Simulation summary

vacancy-compensated B-doped HfO2 in the antipolar Pbca structure, 6.25% B on cation sites, 1.56% V_O on O sites, cell and ions relaxed to zero stress, single Hf30B2O63 SQS cell by r2SCAN+rVV10 => mean Bader charge on B atoms 2.42 e, mean Bader charge on Hf atoms 2.73 e, mean Bader charge on O atoms -1.38 e
W(110) at a terrace loading of 3.5 Cl/nm², etch step *WOCl2 + *Cl → WOCl3(g) (the W is an adatom, and takes Cl from the terrace), 1.13 nm² supercell by rev-vdW-DF2//r2SCAN+rVV10 (remark: not checked against measurements; a higher saddle may lie on the way; the open-shell product is less sure) => effective activation energy E_a,eff (largest uphill climb from any state to a later one, desorption included) 5.40 eV
a-InGaZnO (In:Ga:Zn = 3:1:2), O atom (bonded to 3 In and 1 Ga; to 2 In and 1 Ga without the defect; 2.49 Å from the defect) at interstitial H (charge -1; as H on metal; nearest metals Zn at 1.7 Å, In at 1.9 Å, Ga at 2.4 Å, Zn at 3.2 Å and In at 3.3 Å) by r²SCAN (remark: such values missed their lab check; a learned potential made the glass; usually not the lowest form at this charge) => ¹⁷O quadrupole coupling constant (C_Q) -3.37 MHz, asymmetry η_Q of the quadrupole coupling tensor 0.78
amorphous SiO2 with 4.1 OH groups/nm², C atom (in a molecule with no bond to the surface; bonded to N and 2 C; C-N 1.36 Å, C-C 1.39 to 1.41 Å) of intact adsorbed benzotriazole, at a coverage of 0.69/nm² by r2SCAN ΔSCF on r2SCAN+rVV10 geometries (remark: its lab check passed, but had no case like this; one small patch, and a learned potential made the glass; the surface is metastable, as it has a lower form) => C 1s BE (vs. E_vac of the adsorbate-free surface, one-point calibration to experiment) 291.55 eV
NH3 on AlN(10-10) with full NH2 coverage of the top Al atoms and full H coverage of the top N atoms (one per atom), not dissociated, surface concentration 1.08E14 cm-2 by rev-vdW-DF2//r2SCAN+rVV10 (remark: not checked against measurements) => adsorption energy, negative when adsorption is favourable -0.32 eV
amorphous Al2O3 with 7.2 OH per nm², N atom (bonded to 2 C and Mo) of intact adsorbed Mo(NMe2)4, coverage 0.90 per nm² by r2SCAN ΔSCF on r2SCAN+rVV10 geometries (remark: not checked against measurements; one small patch, and a learned potential made the glass; the surface is metastable, as it has a lower form; at best metastable, as a reacted form is lower) => core-level N 1s binding-energy shift (relative to N bonded to 2 C and Mo in gaseous Mo(NMe2)4) 0.90 eV, initial-state part of the N 1s shift (relative to N bonded to 2 C and Mo in gaseous Mo(NMe2)4) 1.68 eV, final-state (screening) part of the N 1s shift (relative to N bonded to 2 C and Mo in gaseous Mo(NMe2)4) -0.78 eV
gas-phase dissociation Co(tBu-dad)⁺ → Co + tBu-dad⁺, tBu-dad: 1,4-di-tert-butyl-1,4-diazabutadiene by ωB97M-V//ωB97X-D3(BJ) (remark: not checked against measurements) => 0 K dissociation energy 5.23 eV
the reaction Al(CH3CH(CH2)CH3)3Cl* → Al(CH3CH(CH2)CH3)2Cl* + CH3CH(CH2)CH3* on Al-terminated γ-TiAl(110) by r2SCAN+rVV10//rev-vdW-DF2 (remark: this method puts whole depositions too far uphill; the slab's lower magnetic state isn't used) => energy change of the surface reaction, each species adsorbed on its own -0.37 eV